Calculated properties

Gd$_3$RbTl$_2$S$_6$ (C2/m, monoclinic)
functional: PBEsol
lowest optical phonon at the zone centre (negative if imaginary): 24.26 cm⁻¹

V4Pd (Fmmm)
functional: r²SCAN
remark: without LO-TO splitting
highest zone-center phonon: 268 cm⁻¹

SiGe3 (R3m), +3% biaxial strain in the (0001) plane, other dimensions held
functional: r²SCAN
energy relative to the unstrained cell: 23.27 meV/atom
mean in-plane stress, positive in tension: 5.240 GPa

BaZnBO$_3$F (P$\bar{6}$, hexagonal), under biaxial strain of +1% in the (11$\bar{2}$0) plane
functional: r²SCAN
energy relative to the unstrained cell: 1.171 meV/atom
mean in-plane stress, positive in tension: 1.343 GPa

GaAl$_2$PAs$_2$ (I$\bar{4}$m2, tetragonal)
functional: PET-OMat-S (machine-learned potential)
elastic constant C44: 52.74 GPa
Poisson's ratio (Hill average): 0.251
Vickers hardness (empirical estimate): 6.252 GPa
longitudinal speed of sound in a polycrystal: 5.787 km/s
transverse speed of sound in a polycrystal: 3.337 km/s
elastic Debye temperature: 389.8 K

ReVS3Se (P3m1, trigonal)
functional: HSE06+D3(BJ)
shear modulus (Hill average): 58.72 GPa
Young's modulus (Hill average): 138.7 GPa
elastic constant C11: 198.0 GPa
elastic constant C12: 24.01 GPa
elastic constant C13: 26.06 GPa
elastic constant C33: 120.4 GPa

NaLi$_5$O$_6$ (Cm, monoclinic)
functional: r²SCAN
electron effective mass: 1.25 electron masses

V$_5$Fe (Cmmm, orthorhombic)
functional: MACE-MPA-0 (machine-learned potential)
formation energy: -0.1 eV per atom

PtCu$_2$Al (F$\bar{4}$3m, cubic)
functional: rSCAN
density of states within about 0.2 eV of the Fermi level: 0.300 states/eV per atom
mean Fermi velocity: 10.75 10⁵ m/s

Cu$_4$Si$_2$S$_4$TeSe (Cm, monoclinic)
functional: PBEsol
hole mass (harmonic mean over directions): 0.300 m_e
shear modulus (Hill average): 34.92 GPa
Young's modulus (Hill average): 91.77 GPa
highest zone-centre vibration of the computed cell: 530.4 cm⁻¹
energy of mixing from Cu2SiS2Se and Cu2SiS2Te in the Imm2 structure: 3.117 meV/atom
Poisson's ratio (Hill average): 0.314

Na$_2$YBiTe$_4$ (P2/m, monoclinic), under biaxial strain of -1% in the (100) plane
functional: HSE06
computed band gap: 2.0 eV

CsKClI (R3m, rhombohedral)
functional: EV93
computed band gap: 4.5 eV

Sc$_2$AsTe (R3m, rhombohedral)
functional: PBEsol
resistivity from phonons at 300 K (in the basal plane): 23.19 μΩ cm
resistivity from phonons at 300 K (along c): 120.5 μΩ cm
electron-phonon coupling constant λ: 0.221
electrons' mean free path at 300 K: 6.607 nm

TaH (tantalum monohydride) (Cccm, orthorhombic)
functional: r2SCAN-L
density of states within about 0.2 eV of the Fermi level: 0.235 states/eV per atom
mean Fermi velocity: 6.419 10⁵ m/s

Li2RaPbSe4 (I-42m), on the lattice of Li2RaGeSe4
functional: PBEsol
lowest optical phonon at the zone centre (negative if imaginary): 46.75 cm⁻¹

Zr$_2$WV$_3$ (R$\bar{3}$m, rhombohedral), constrained to the Zr$_2$WMo$_3$ lattice
functional: PBEsol
remark: doubtful
resistivity from phonons at 300 K (in the basal plane): 104.5 μΩ cm
resistivity from phonons at 300 K (along c): 73.91 μΩ cm
electron-phonon coupling constant λ: 0.970
electrons' mean free path at 300 K: 1.044 nm

Fe$_2$Co (I4/mmm, tetragonal), under 16 GPa pressure
functional: MEAM (force field)
lowest optical phonon at the zone centre (negative if imaginary): 286.6 cm⁻¹

PbCd3TeSSe2 (Cm, #8)
functional: r²SCAN
mean distance from the Cd site to its 4 nearest neighbours: 2.691 Å

C49 HfSi2 (Cmcm)
functional: SOGGA
remark: without LO-TO splitting
highest zone-center phonon: 453 cm⁻¹

Zn$_3$Hg$_3$SeTe$_5$ (Pmm2, orthorhombic)
functional: PBEsol
remark: without LO-TO splitting
highest zone-center phonon: 186 cm⁻¹

AlB$_2$N$_3$ (I$\bar{4}$m2, tetragonal), under biaxial strain of +1.5% in the (110) plane
functional: PBEsol
computed smallest direct gap: 3.486 eV

ScCu$_2$NiB (P4/mmm, tetragonal)
functional: PBEsol
remark: without LO-TO splitting
highest zone-center phonon: 649 cm⁻¹

La4Ti3O12 (R-3), +2.4% biaxial strain in the (11-20) plane, other dimensions held
functional: r²SCAN
static dielectric constant: 138

D022 TaNi$_3$
functional: SCAN
computed band gap: 0.0 eV